When AgAu2 (space group P-3m1) is calculated with DFT (r2SCAN), the magnetization M is 0.00 μB/atom.
We ran DFT (r2SCAN) on RhNbO₄ (space group No. 65) and found that its magnetization M is 0.00 μB/atom.
We ran DFT (r2SCAN) on MnGa₁₄SnAs₁₆ (space group No. 121) and found that its magnetization M is 0.00 μB/atom.
When La₃AlSb₅ (space group No. 193) is calculated with r2SCAN+rVV10, the magnetization M is 0.00 μB/atom.
When Ba₂HfTi₄O₇N₂ (space group No. 139) is calculated with DFT (r2SCAN), the magnetization M is 0.00 μB/atom.
When CsRbNaTlF₆ (space group No. 216) is calculated with DFT (r2SCAN), the magnetization M is 0.00 μB/atom.
We ran DFT (r2SCAN) on Pb₄BiMg₂Nb₃O₂₀ (space group No. 38) and found that its magnetization M is 0.00 μB/atom.
We ran DFT (r2SCAN) on RuSO₄ (space group No. 63) and found that its magnetization M is 0.00 μB/atom.